First-principles data

At the HSEsol level, InN (11-20) (3.6 Å film) shows a calculated band gap of 1.96 eV. Measurements on bulk InN (wurtzite, P63mc) find a band gap of 0.7 eV (298 K, approximate).
According to r²SCAN+rVV10, a Ni atom occupying a Fe lattice site in CrFeO3 [R-3] (1 in 8) (remark: doubtful: it includes the strain energy of another functional's geometry) has a substitution energy of 1.45 eV.